Calculated properties

TaNb (Cmmm) was studied in r2SCAN meta-GGA, where its total magnetic moment per atom equals 0.0 μB/atom.
Within r2SCANh, KNa2BP2 (C2/m) is found to have a total magnetic moment per atom of 0.0 μB/atom.
Na3LuF6 (P21/m) was studied in r2SCAN meta-GGA, where its total magnetic moment per atom equals 0.0 μB/atom.
Within DFT (PBEsol), Sr3NiGe5 (P-62m) is found to have a total magnetic moment per atom of 0.0 μB/atom.
Within r2SCAN meta-GGA, CsMoAsO6 (P43) is found to have a total magnetic moment per atom of 0.0 μB/atom.
Within DFT (PBEsol), Sc3Ga3Al2O12 (Ia-3d) is found to have a total magnetic moment per atom of 0.0 μB/atom.
Within r2SCAN meta-GGA, Os2Pd2Be3 (I4/mmm) is found to have a total magnetic moment per atom of 0.0 μB/atom.
Within r2SCAN+rVV10, Y7C3OI6 (Pmma) is found to have a total magnetic moment per atom of 0.0 μB/atom.
Within r2SCAN meta-GGA, Ru7As (P-6m2) is found to have a total magnetic moment per atom of 0.0 μB/atom.
Rb2Pt (Fm-3m) was studied in r2SCAN meta-GGA, where its total magnetic moment per atom equals 0.0 μB/atom.
Within r2SCAN+rVV10, Ag2PtBr6 (I4/m) is found to have a total magnetic moment per atom of 0.0 μB/atom.
SbAsO4 (C2/c) was studied in r2SCAN+D4, where its total magnetic moment per atom equals 0.0 μB/atom.
Within r2SCAN meta-GGA, Be2Zn2P3 (R-3m) is found to have a total magnetic moment per atom of 0.0 μB/atom.
disilver chromate (Pnma) was studied in r2SCAN+rVV10, where its total magnetic moment per atom equals 0.0 μB/atom.
RbNbWO6 (Cc) was studied in r2SCAN meta-GGA, where its total magnetic moment per atom equals 0.0 μB/atom.
Within r2SCAN+rVV10, TiAuCd3 (P4/nmm) is found to have a total magnetic moment per atom of 0.0 μB/atom.